According to r2SCAN meta-GGA, Nb₂MoO₈ (P1) has a theoretical bandgap of 2.33 eV.